## bare tetragonal SrTiO3(001), SrO-ended, ordered monolayer of the alcohol C12H26O (R-OH → RO* + H*, R = dodecyl, H* on a surface anion)
rev-vdW-DF2 results
remark: this kind of calculation missed its lab check
packing density with the lowest energy per molecule (out of 3.3 and 4.95): 3.30 molecules/nm²

## amorphous oxide of In and Zn in the atomic ratio 2:1, O atom (bonded to 2 In and 1 Zn at 1.94 to 2.04 Å), defect-free, quenched sample 8
LAK on r²SCAN geometries results
remark: such values missed their lab check; a learned potential made the glass
quadrupole coupling C_Q of ¹⁷O: 5.10 MHz

## baddeleyite (zirconium oxide), Pd substituting for Zr, charge +1, spin 1/2, about C1 symmetry, nucleus: Zr with 7 O at 2.04 to 2.30 Å, 4.78 Å from the atom with the most spin
DD-PBE0 on HSE06 geometries results
remark: a lower, rearranged state exists
net spin on the atom (in its Voronoi cell): 0.001 electrons

## elemental silicon (Si), Se at a substitutional site paired with Bi at a substitutional site, net spin 0 μB at charge +1 and 1 μB at charge 0
HSE06 results
remark: it has rearranged away from the named sites; such values missed their lab check
emission width at 0 K (electron capture at charge +1): 0.07 eV
emission width at 0 K (hole capture at charge 0): 0.08 eV

## amorphous SiO2 surface carrying 4.1 × 10¹⁴ OH/cm², band of the Si-O stretch of OH bonded to Si (mixed with the Si-O stretch of O bonded to Hf and Si; one mode per cell) at the reacting site before the step O-H* + (O)2HfCl2* → (O)3HfCl* + HCl (earlier: HfCl4 binds at O-H and loses Cl as HCl, then the grafted group loses Cl as HCl to another O-H), 1.5 nm² cell
r²SCAN+rVV10 results
remark: one small patch, and a learned potential made the glass
mean length of the stretching bonds: 1.602 Å
Cartesian force constant between the bond's two atoms (along the bond): 30.9 eV/Å²
share of the named motion in the band: 55 %

## amorphous mixed oxide of indium, gallium and zinc in the atomic proportions 1:3:2, O atom (bonded to 1 In, 1 Ga and 1 Zn; 1.84 Å from the defect) at interstitial H (charge -1; as a hydroxyl; nearest metals Zn at 2.3 Å, Zn at 2.4 Å, Ga at 2.6 Å, In at 2.6 Å and In at 3.0 Å)
LAK on r²SCAN geometries results
remark: such values missed their lab check; a learned potential made the glass; metals trap two of the electrons, and in HSE06 such forms are almost never as stable as charge +1
quadrupole coupling C_Q of ¹⁷O: 4.71 MHz

## the aqueous cleavage of the Hf-N bond of Hf(OH)3-NHHf(OH)3 (a cluster model of the oxidised surface of a nitride of Hf) by F⁻, 3 further explicit waters, etchant at 1 mol/L, a path on which the metal first binds the new group
r²SCAN-D4/SMD//B3LYP-D4 results
remark: this method missed its lab check; the change with temperature is unreliable; the metal has fewer neighbors than in many solids, so may react far more easily than its film; the metal may hold too few waters; ωB97M-V's barriers on metals are below measured ones; forms with a further bridge, which can be much lower, were left out
log10 of the Eyring rate per bond in s⁻¹ (80 °C, 1 mol/L of etchant): 4.3

## glassy Ga2O3, Ga atom (bonded to 4 O; 3.55 Å from the defect) at interstitial H (charge -1; as H on metal; nearest metals Ga at 1.5 Å, Ga at 2.5 Å, Ga at 2.8 Å, Ga at 3.2 Å and Ga at 3.4 Å)
r2SCAN results
remark: not checked against measurements; a learned potential made the glass; usually not the lowest form at this charge; without the cell's charged background, about 0.2 eV higher per unit of positive charge; with the core hole its sign may differ
initial-state Ga 1s binding-energy shift (relative to its element's mean in the defect-free film): 0.23 eV
initial-state Ga 1s binding-energy shift (relative to the same atom without the defect): -0.20 eV

## TiI4 on Al-terminated Al3Ti(110) with a preadsorbed CH3 density of 7.1 × 10¹⁴ cm⁻², 1.4 nm² cell
r²SCAN+rVV10//rev-vdW-DF2 results
remark: the same calculation in rev-vdW-DF2 missed its lab check on clean surfaces; the layer has a lower arrangement that the search missed; the search may have missed a lower arrangement of the layer; the layer is metastable
adsorption energy (negative if bound): -0.47 eV

## parallel bilayer of CdI2-type PbBr2 with its upper layer shifted 1/6 of the cell's long diagonal from AbC CaB stacking, sites lettered from the bottom, anions in capitals, AbC AbC is at 1/3
r²SCAN+rVV10 results
remark: not checked against measurements
energy relative to AbC AbC stacking: 52.10 meV per unit cell
interlayer spacing between the facing atomic planes: 3.538 Å

## SiH3CH3* splitting into CH3* and SiH3* on the (112) facet of tetragonal WSi2, Si-terminated, with 16.9 F per nm² preadsorbed, 1.24 nm² cell
optB88-vdW//rev-vdW-DF2 results
remark: the same calculation in rev-vdW-DF2 missed its lab check on clean surfaces' barriers; the layer has a lower arrangement that the search missed; the barrier may be too high, as the path starts above the reactants' lowest state; the surface itself rearranges; counts from the reactant's rearranged layer; the top may be too high, as its layer is in a higher form than the reactant's; may include a further rebuilding of the surface; only an estimate, as no saddle converged
energy of the transition state relative to the gas-phase reactant: 5.30 eV

## Au diffusion along the coincidence interface of Ir(111) with O-terminated α-quartz SiO2(0001), matched at 13:4 surface cells, rotated by 13.9°, SiO2 strained by -0.4% and -0.4%
PBEsol results
remark: the same calculation in r2SCAN missed its lab check; an idealized interface
energy of the substitutional Au above the most stable state of Au there: 0.00 eV
energy of the pair of substitutional Au and a vacancy on Ir sites above the most stable state of Au there: 0.14 eV
energy of the Au interstitial or interstitialcy above the most stable state of Au there: 1.26 eV

## amorphous In-Ga oxide (In:Ga = 1:2), Ga atom (bonded to 4 O at 1.83 to 1.86 Å), defect-free, quenched sample 3
LAK on r²SCAN geometries results
remark: such values missed their lab check; a learned potential made the glass
quadrupole coupling C_Q of ⁷¹Ga: 5.1 MHz

## F occupying the oxygen site in amorphous 5:1:6 In-Ga-Zn oxide, at an O site originally bonded to Zn at 1.91 Å, Zn at 1.93 Å, Zn at 1.94 Å, Zn at 1.98 Å
HISS results
remark: a learned potential made the glass; not checked against measurements; one site in one model
Fermi level, counted upwards from the conduction band minimum, at which the ion takes two electrons and parts into a neutral O vacancy and a distant ion (charge +1): 0.12 eV

## glassy InGaZnO4, O atom (bonded to 2 In and 2 Ga; 2.93 Å from the defect) at interstitial H (charge -1; as a hydroxyl; nearest metals Ga at 2.6 Å, Ga at 2.7 Å, In at 2.9 Å, Ga at 3.0 Å and Ga at 3.4 Å)
HSE06 on r²SCAN geometries results
remark: such values missed their lab check; a learned potential made the glass; metals trap two of the electrons, and in HSE06 such forms are almost never as stable as charge +1; includes a lasting rearrangement of the glass
quadrupole coupling C_Q of ¹⁷O: -2.13 MHz

## the gas-phase ligand exchange MoF5 + SiH3N(CH3)2 → Mo(N(CH3)2)F4 + SiH3F
transition-state theory with Eckart tunneling on ωB97M-V//ωB97X-D3(BJ) (ωB97X-V for some structures) results
remark: not checked against measurements; overstated, as the saddle lies below the reactants
log10 of the reaction probability per collision (100 °C, high-pressure limit): 0.0
log10 of the reaction probability per collision (200 °C, high-pressure limit): -0.6
log10 of the reaction probability per collision (300 °C, high-pressure limit): -1.6
log10 of the reaction probability per collision (400 °C, high-pressure limit): -2.3